Within LDA, Cl incorporated on the S sublattice in PtS₂ (platinum disulphide) in P3̄m1, #164 (doped at 1 in 18, biaxially strained by -0.8% in the (0001) plane) (remark: doubtful: it includes the strain energy of another functional's geometry) is found to have a substitution energy of 0.53 eV.
Sb incorporated on the Ir sublattice (site 2 of 2) in RuIr₃O₈ in Cmmm, #65 (1/6 substitution) was studied in LDA, where its substitution energy equals -0.09 eV.
P incorporated on the S sublattice (site 2 of 5) in MgCd₂Zn₂S₅ in R3m, #160 (1/20 substitution) was studied in LDA (remark: doubtful: it includes the strain energy of another functional's geometry), where its substitution energy equals 3.35 eV.
Within LDA, Bi incorporated on the Sn sublattice (site 2 of 2) in SnO₂ (tin(IV) oxide) in Cmmm, #65 (doped at 1 in 8, biaxially strained by +1% in the (110) plane) (remark: doubtful: it includes the strain energy of another functional's geometry) is found to have a substitution energy of 2.58 eV.
Si incorporated on the P sublattice in InGaPAs in R3m, #160 (1/7 substitution) was studied in r²SCAN, where its substitution energy equals 2.06 eV.
I substituting for Se in trigonal Se in P3221 (1 in 27) was studied in LDA (remark: doubtful: it relaxed to a cell whose proportions differ from the given one's by over 8%), where its substitution energy equals 0.40 eV.
Within PBE, Mg substituting for Ti (site 2 of 3) in ZrTi3Si4 in Pm (1 in 12) is found to have a substitution energy of 2.26 eV.
Within PBE, Al incorporated on the Ti sublattice in ScTi₃N₄ in Pm3̄m, #221 (1/12 substitution) is found to have a substitution energy of 1.75 eV.
Within PET-OMat-S (machine-learned potential), Al incorporated on the Sn sublattice in rock salt tin monophosphide in Fm3̄m, #225 (1/16 substitution) is found to have a substitution energy of -0.41 eV.
Within r²SCAN, Ga incorporated on the Si sublattice in MoGeSi in I4mm, #107 (1/9 substitution) is found to have a substitution energy of 0.38 eV.
Mn incorporated on the Ni sublattice in LuNi₂B₂C (lutetium nickel borocarbide) in I4/mmm, #139 (1/10 substitution) was studied in r2SCAN+rVV10 (remark: doubtful: it includes the strain energy of another functional's geometry), where its substitution energy equals 0.45 eV.
Ga incorporated on the Ti sublattice in TiSi₂O₆ in C2, #5 (1/4 substitution) was studied in MACE-MPA-0 (machine-learned potential), where its substitution energy equals 5.21 eV.
Bi incorporated on the Se sublattice (site 3 of 3) in SnGeSSe₃ in P3m1, #156 (1/12 substitution) was studied in PBE+D3(BJ), where its substitution energy equals 0.15 eV.
P substituting for Si (site 8 of 9) in GeSi3 in P3m1 (1 in 27) was studied in PBEsol, where its substitution energy equals 0.29 eV.
Within r2SCAN+rVV10, Pb incorporated on the In sublattice (site 3 of 3) in In₃GaS₄ in P3m1, #156 (1/12 substitution) (remark: doubtful: it includes the strain energy of another functional's geometry) is found to have a substitution energy of 1.76 eV.
Sb incorporated on the Zr sublattice in HfTiZr₂O₈ in C222, #21 (1/6 substitution) was studied in r²SCAN, where its substitution energy equals 7.91 eV.
Within PET-OMAD-S (machine-learned potential), Hg incorporated on the Au sublattice in Mg₃Au in P6₃/mmc, #194 (1/8 substitution) is found to have a substitution energy of 0.80 eV.
Within PET-OMAD-S (machine-learned potential), Br substituting for S (site 2 of 3) in WMoS3Te in P3m1 (under +3% of biaxial strain in the (0001) plane (on the ordered crystal's own axes), 1 in 12) (remark: doubtful: it includes the strain energy of another functional's geometry) is found to have a substitution energy of 1.22 eV.
Within PBEsol, P incorporated on the Te sublattice in Ge₄TeSe₃ in R3m, #160 (1/4 substitution) is found to have a substitution energy of 0.23 eV.
Si incorporated on the Al sublattice in AlCu in P6̄m2, #187 (1/18 substitution) was studied in PBE (remark: doubtful), where its substitution energy equals 0.76 eV.
Within PET-OMat-S (machine-learned potential), Al incorporated on the Ga sublattice (6-fold site) in Ga₃Te₄ in I4₁/amd, #141 (1/12 substitution) is found to have a substitution energy of -0.59 eV.
Ge incorporated on the Bi sublattice in NdBi₂O₄Br in P4/mmm, #123 (1/8 substitution) was studied in SevenNet-0 (machine-learned potential), where its substitution energy equals 0.66 eV.
Cd incorporated on the Zn sublattice (site 3 of 3) in MgHg₂Zn₃S₆ in Cm, #8 (1/6 substitution) was studied in PBEsol (remark: doubtful: it includes the strain energy of another functional's geometry), where its substitution energy equals 0.38 eV.
Au incorporated on the Pd sublattice in IrPdGe in P4/nmm, #129 (1/8 substitution) was studied in r²SCAN (remark: doubtful: it includes the strain energy of another functional's geometry), where its substitution energy equals 0.38 eV.
Fe incorporated on the Ir sublattice in A15 Ti₃Ir (1/8 substitution) was studied in PET-OMat-S (machine-learned potential), where its substitution energy equals 2.15 eV.
Within PBE+D3(BJ), Cl substituting for S in Pt3SSe5 in P3m1 (1 in 4) is found to have a substitution energy of 0.52 eV.
Ba incorporated on the Cs sublattice in tetragonal caesium superoxide (1/8 substitution) was studied in PBEsol, where its substitution energy equals -3.15 eV.
Te incorporated on the Se sublattice (next to 4 Hg) in HgZn₂S₂Se in P3m1, #156 (1/6 substitution) was studied in r²SCAN (remark: doubtful: it includes the strain energy of another functional's geometry), where its substitution energy equals 0.42 eV.
Ge incorporated on the Al sublattice in In₃AlN₄ in Pm, #6 (1/4 substitution) was studied in rev-vdW-DF2 (remark: doubtful: it includes the strain energy of another functional's geometry), where its substitution energy equals 2.84 eV.
Bi incorporated on the Sn sublattice in Ba₂TiSnO₆ in Fm3̄m, #225 (1/4 substitution) was studied in vdW-DF (remark: doubtful: it includes the strain energy of another functional's geometry), where its substitution energy equals 2.47 eV.
Ta substituting for Hf in HfTiSi4 in Amm2 (1 in 9) was studied in r²SCAN, where its substitution energy equals 0.86 eV.
Al incorporated on the Mg sublattice in magnesium metasilicate ilmenite (1/8 substitution) was studied in MACE-MPA-0 (machine-learned potential), where its substitution energy equals 1.23 eV.